Computed values

- Mg₂FeF₆ [P4₂/mnm]: r²SCAN+U isochoric specific heat at 298 K 0.847 J/(g K)
- Ca₂ZrSnO₆ [R3]: r2SCAN isochoric specific heat at 298 K 0.511 J/(g K)
- Ba₂InO₃Cl [P4/nmm]: r2SCAN isochoric specific heat at 298 K 0.329 J/(g K)
- LiBiF₆ [R-3]: r2SCAN isochoric specific heat at 298 K 0.506 J/(g K)
- Pr₄Si₃S₁₂ [R3c]: r2SCAN isochoric specific heat at 298 K 0.401 J/(g K)
- K₃SbSe₃ [P2₁3]: r²SCAN+rVV10 isochoric specific heat at 298 K 0.356 J/(g K)
- Sr3CaCoO6 [R-3c]: r²SCAN+U isochoric specific heat at 298 K 0.494 J/(g K)
- CaCrTi(PO₄)₃ [R3c]: r²SCAN+U isochoric specific heat at 298 K 0.687 J/(g K)
- MgZnTi₂O₆ [R3]: r2SCAN isochoric specific heat at 298 K 0.660 J/(g K)
- Cs₂LiTlCl₆ [Fm-3m]: r²SCAN+rVV10 isochoric specific heat at 298 K 0.348 J/(g K)
- Sr₂MnAs₂ [Ibam]: r²SCAN+rVV10 isochoric specific heat at 298 K 0.315 J/(g K)
- FeSeS [P21/c]: r2SCAN isochoric specific heat at 298 K 0.387 J/(g K)
- HgZnSe2 [I-42d]: r²SCAN+rVV10 isochoric specific heat at 298 K 0.226 J/(g K)
- VS₃O₉ [Cc]: r²SCAN+U isochoric specific heat at 298 K 0.734 J/(g K)
- K₂HI [Pnma]: r²SCAN+rVV10 isochoric specific heat at 298 K 0.417 J/(g K)
- Zn₂SiO₄-V: r2SCAN isochoric specific heat at 298 K 0.565 J/(g K)